Simulation summary

r2SCAN+rVV10 predicts that monoclinic (P21/c) HfO2 with Sc on 6.25% of the cation sites and Nb on 6.25% of the cation sites (stress-free, one quasi-random Hf28Sc2Nb2O64 cell) (remark: not checked against measurements) has a ΔE relative to the polar Pca2_1 phase of -44.0 meV per formula unit.